IrCuZnGa (I-4m2), +2.4% biaxial strain in the (001) plane; r²SCAN+rVV10; average DOS within approximately ±0.2 eV of the Fermi level: 0.331 states/eV per atom; avg. Fermi velocity v_F: 7.418 10⁵ m/s
C3H5AuClN (P21/m), external pressure of 0.5 GPa; r²SCAN+D3(BJ); average volume per atom: 11.6 Å3/atom
MgPd5Sn (P4/mmm); HISS; computed energy band gap: 0.00 eV
Si7Ge2Sn5 (R3m), -0.8% equibiaxial strain in (10-10); HSE06; computed energy band gap: 0.33 eV
Al3Co3Nb2 (P4mm); PET-MAD-S 1.6 (machine-learned potential); average volume per atom: 13.6 Å3/atom
AgPd2Eu2 (C2/c); r²SCAN (remark: without LO-TO splitting); ω_max(Γ): 174 1/cm
GaIn5N5As (Cm), +1% equibiaxial strain in (001); PET-MAD-S 1.6 (machine-learned potential); energy relative to the unstrained structure: 1.857 meV per atom; mean in-plane stress σ_∥ (positive = tensile): 1.777 GPa
Cu4Ag3Ni (P2/m); r²SCAN; average DOS within approximately ±0.2 eV of the Fermi level: 0.384 states/eV per atom